DFT results

CuSnF5 (space group C2/c) was studied in DFT-r2SCAN, where its occupation n_2p per F atom equals 5.6 and its F 2p-band center vs. VBM (occupied states) equals -6.46 eV.
La2FeInO6 (space group P21/c) was studied in r²SCAN+U, where its occupation n_5s per In atom equals 0.5, its In 5s-band center vs. VBM (occupied states) equals -5.52 eV, its occupation n_5p per In atom equals 0.7, its In 5p-band center vs. VBM (occupied states) equals -3.53 eV, its occupation n_2p per O atom equals 4.9 and its O 2p-band center vs. VBM (occupied states) equals -2.34 eV.
Within DFT-r2SCAN, ordered Ag2Ga2.5Al0.5 (space group P2/m) is found to have an occupation n_4d per Ag atom of 9.8, an occupied Ag 4d band centre relative to E_F of -5.29 eV, an occupation n_4s per Ga atom of 1.3, an occupied Ga 4s band centre relative to E_F of -6.09 eV, an occupation n_4p per Ga atom of 2.2 and an occupied Ga 4p band centre relative to E_F of -3.88 eV.
Ba2Au3Zn4In (space group P-4m2) was studied in DFT-r2SCAN, where its occupation n_5s per In atom equals 1.6, its occupied In 5s band centre relative to E_F equals -5.40 eV, its occupation n_5p per In atom equals 3.1 and its occupied In 5p band centre relative to E_F equals -2.45 eV.
Within r²SCAN+U, AgCuPtF6 (space group P42nm) is found to have an occupation n_2p per F atom of 5.6 and a F 2p-band center vs. VBM (occupied states) of -5.18 eV.
Within r²SCAN+rVV10, C5H7AgO2 (space group P21/c) is found to have an occupation n_2p per O atom of 4.7 and an O 2p-band center vs. VBM (occupied states) of -4.09 eV.
Within DFT-r2SCAN, La6Pt3Ge (space group P21/m) is found to have an occupation n_4s per Ge atom of 1.4, an occupied Ge 4s band centre relative to E_F of -7.82 eV, an occupation n_4p per Ge atom of 3.0 and an occupied Ge 4p band centre relative to E_F of -1.57 eV.
Within DFT-r2SCAN, Pd8AuBi2 (space group C2/m) is found to have an occupation n_4d per Pd atom of 9.4, an occupied Pd 4d band centre relative to E_F of -2.45 eV, an occupation n_5d per Au atom of 9.7, an occupied Au 5d band centre relative to E_F of -3.98 eV, an occupation n_6s per Bi atom of 1.7 and an occupied Bi 6s band centre relative to E_F of -11.20 eV.
RbTl3(SeO4)2 (space group P-3m1) was studied in DFT-r2SCAN, where its occupation n_4p per Rb atom equals 5.9, its Rb 4p-band center vs. VBM (occupied states) equals -8.73 eV, its occupation n_6s per Tl atom equals 1.9, its Tl 6s-band center vs. VBM (occupied states) equals -2.46 eV, its occupation n_6p per Tl atom equals 0.5 and its Tl 6p-band center vs. VBM (occupied states) equals -2.73 eV.
Within r²SCAN+U, Co2Fe3Sn(PO4)6 (space group P1) is found to have an occupation n_5p per Sn atom of 0.9, an occupied Sn 5p band centre relative to E_F of -6.04 eV, an occupation n_3p per P atom of 1.0, an occupied P 3p band centre relative to E_F of -5.20 eV, an occupation n_2p per O atom of 5.1 and an occupied O 2p band centre relative to E_F of -3.00 eV.
Within DFT-r2SCAN, Sc2GaSn3 (space group I41/amd) is found to have an occupation n_3d per Sc atom of 2.0, an occupied Sc 3d band centre relative to E_F of -1.62 eV, an occupation n_4s per Ga atom of 1.3, an occupied Ga 4s band centre relative to E_F of -5.84 eV, an occupation n_4p per Ga atom of 2.1 and an occupied Ga 4p band centre relative to E_F of -3.31 eV.
Ti5CrGa2 (space group P-4m2) was studied in DFT-r2SCAN, where its occupation n_3d per Ti atom equals 2.9, its occupied Ti 3d band centre relative to E_F equals -1.39 eV, its occupation n_3d per Cr atom equals 5.0, its occupied Cr 3d band centre relative to E_F equals -1.86 eV, its occupation n_4s per Ga atom equals 1.2 and its occupied Ga 4s band centre relative to E_F equals -7.04 eV.
Within r²SCAN+rVV10, C19H12F4I2O2S (space group P-1) is found to have an occupation n_3p per S atom of 2.7, a S 3p-band center vs. VBM (occupied states) of -5.01 eV, an occupation n_5p per I atom of 4.8, an I 5p-band center vs. VBM (occupied states) of -2.08 eV, an occupation n_2p per F atom of 5.2 and a F 2p-band center vs. VBM (occupied states) of -6.76 eV.
SrYSe2 (space group R-3m) was studied in r²SCAN+rVV10, where its occupation n_4d per Y atom equals 2.1, its occupation n_4p per Se atom equals 5.0 and its occupied Se 4p band centre relative to E_F equals -4.74 eV.
Within DFT-r2SCAN, YMg3Zn (space group P21/m) is found to have an occupation n_4d per Y atom of 2.5, an occupied Y 4d band centre relative to E_F of -1.24 eV, an occupation n_3d per Zn atom of 10 and an occupied Zn 3d band centre relative to E_F of -7.50 eV.
Within DFT-r2SCAN, ZrPd6Au5 (space group Cmmm) is found to have an occupation n_4d per Zr atom of 2.7, an occupied Zr 4d band centre relative to E_F of -3.37 eV, an occupation n_4d per Pd atom of 9.4, an occupied Pd 4d band centre relative to E_F of -2.59 eV, an occupation n_5d per Au atom of 9.7 and an occupied Au 5d band centre relative to E_F of -4.28 eV.
Within DFT-r2SCAN, Ca2Au7 (space group Cmcm) is found to have an occupation n_5d per Au atom of 9.8 and an occupied Au 5d band centre relative to E_F of -4.52 eV.
Within r²SCAN+rVV10, C9H9F3N4O4 (space group P-1) is found to have an occupation n_2p per N atom of 3.3, a N 2p-band center vs. VBM (occupied states) of -5.37 eV, an occupation n_2p per F atom of 5.2 and a F 2p-band center vs. VBM (occupied states) of -6.01 eV.
Within DFT-r2SCAN, Mn2Au8Ga (space group C2/m) is found to have an occupation n_4p per Ga atom of 2.4 and an occupied Ga 4p band centre relative to E_F of -4.32 eV.
Sr2TiGeO6 (space group Fm-3m) was studied in DFT-r2SCAN, where its occupation n_2p per O atom equals 5.1 and its O 2p-band center vs. VBM (occupied states) equals -2.37 eV.
Ti2Fe3Sb2 (space group R3m) was studied in DFT-r2SCAN, where its occupation n_5p per Sb atom equals 3.7 and its occupied Sb 5p band centre relative to E_F equals -4.45 eV.
Within DFT-r2SCAN, SrCaZnF6 (space group P-31c) is found to have an occupation n_3d per Zn atom of 10, a Zn 3d-band center vs. VBM (occupied states) of -2.45 eV, an occupation n_2p per F atom of 5.8 and a F 2p-band center vs. VBM (occupied states) of -1.86 eV.
Within DFT-r2SCAN, Pd5AuZn6 (space group Cmmm) is found to have an occupation n_4d per Pd atom of 9.6, an occupied Pd 4d band centre relative to E_F of -3.38 eV, an occupation n_5d per Au atom of 9.8, an occupied Au 5d band centre relative to E_F of -5.41 eV, an occupation n_3d per Zn atom of 10 and an occupied Zn 3d band centre relative to E_F of -7.64 eV.
Sr2CaIn2Bi4 (space group C2/m) was studied in r²SCAN+rVV10, where its occupation n_5s per In atom equals 1.3, its occupied In 5s band centre relative to E_F equals -5.78 eV, its occupation n_5p per In atom equals 2.0, its occupation n_6s per Bi atom equals 1.8, its occupied Bi 6s band centre relative to E_F equals -11.28 eV and its occupation n_6p per Bi atom equals 4.0.
Nb4Pt (space group C2/m) was studied in DFT-r2SCAN, where its occupation n_4d per Nb atom equals 4.2, its occupied Nb 4d band centre relative to E_F equals -2.06 eV, its occupation n_5d per Pt atom equals 8.8 and its occupied Pt 5d band centre relative to E_F equals -4.12 eV.
Within r²SCAN+rVV10, NaPaSe2 (space group R-3m) is found to have an occupation n_6d per Pa atom of 2.6, an occupation n_5f per Pa atom of 1.8, an occupied Pa 5f band centre relative to E_F of -1.02 eV, an occupation n_4p per Se atom of 4.6 and an occupied Se 4p band centre relative to E_F of -3.88 eV.
K2TiTeO6 (space group R3) was studied in DFT-r2SCAN, where its occupation n_5p per Te atom equals 1.2, its Te 5p-band center vs. VBM (occupied states) equals -4.59 eV, its occupation n_2p per O atom equals 5.0 and its O 2p-band center vs. VBM (occupied states) equals -1.67 eV.
Within r²SCAN+rVV10, La2ThSe5 (space group Pnma) is found to have an occupation n_4p per Se atom of 4.6 and a Se 4p-band center vs. VBM (occupied states) of -2.14 eV.
KNaAgPS4 (space group I-4) was studied in DFT-r2SCAN, where its occupation n_3p per K atom equals 6.0, its K 3p-band center vs. VBM (occupied states) equals -13.57 eV, its occupation n_4d per Ag atom equals 9.8, its Ag 4d-band center vs. VBM (occupied states) equals -3.23 eV, its occupation n_3p per P atom equals 2.8 and its occupation n_3p per S atom equals 4.8.
C7H12Cl2O (space group P-1) was studied in r²SCAN+rVV10, where its occupation n_3p per Cl atom equals 5.1 and its Cl 3p-band center vs. VBM (occupied states) equals -2.85 eV.
Hg3SiSe2F6 (space group P-3m1) was studied in r²SCAN+rVV10, where its occupation n_2p per F atom equals 5.7 and its F 2p-band center vs. VBM (occupied states) equals -2.07 eV.
GdCu2O4 (space group C2/c) was studied in DFT-r2SCAN, where its occupation n_5d per Gd atom equals 1.2, its Gd 5d-band center vs. VBM (occupied states) equals -3.81 eV, its occupation n_4f per Gd atom equals 7.1, its Gd 4f-band center vs. VBM (occupied states) equals -3.17 eV, its occupation n_3d per Cu atom equals 9.1 and its Cu 3d-band center vs. VBM (occupied states) equals -3.15 eV.